reaction Ru(C2H5)Cp(CO)2(g) + 2 H2(g) → Ru(s) + 7/2 C2H4(g) + 2 CO(g) by RPBE//rev-vdW-DF2 (remark: this method missed its lab check, putting depositions too far uphill) -> electronic energy of reaction 1.82 eV, Gibbs free energy of reaction at 200 °C and 1 bar partial pressure of each gas -0.26 eV, Gibbs free energy of reaction at 300 °C and 1 bar partial pressure of each gas -0.70 eV, Gibbs free energy of reaction at 400 °C and 1 bar partial pressure of each gas -1.13 eV